Computed values

compound  case  functional  remark  result
Y substituting for Ti at the Ti(0001)/4H-SiC(0001) interface  3.05×10¹⁴/cm²  r2SCAN meta-GGA  the cell has a built-in field; an idealized interface; this method failed its lab check on Si and Ge  electron barrier height 0.99 eV; Schottky barrier height to p-type material, φ$_{Bp}$ 1.61 eV
CaBi2 on Ge(110)  -  r2SCAN with HSE06 band edges  this method failed its lab check  n-type Schottky barrier 0.70 eV; p-type Schottky barrier -0.05 eV
Im-3m Ta(110) on R32 Ga7Te10(01-12)  -  r2SCAN+rVV10 with HSE06 band edges  this method failed a lab check: a barrier's change between two metals on one substrate  n-type Schottky barrier 0.94 eV; p-type Schottky barrier 0.55 eV
RhTe/Si(100) contact  -  r2SCAN with HSE06 band edges  this method failed its lab check  n-type Schottky barrier 0.60 eV; p-type Schottky barrier 0.52 eV